Calculated properties

- O interstitial in an electrode/dielectric/electrode stack of (001)-oriented monoclinic HfO2 between TiN(111), 1.3 Å from the electrode's outer plane at interface 2, 6.3×10¹³ per cm²: r²SCAN (remark: one site in one model; only its sign was checked against measurements) change in electron barrier height, ΔΦB,n (positive = higher EWF) -0.01 eV